DFT results

| formula | functional | N–H internuclear separation for the new bond in the second-listed product [angstrom] | Mayer bond order (MBO) of the newly formed N–H bond in the second product | N Hirshfeld charge (product 2) [e] |
|---|---|---|---|---|
| gas-phase reaction between SiH2I2 and NH2 yielding SiHI2 and NH3 by abstraction | ωB97X-D3(BJ) | 1.01 | 1.00 | -0.33 |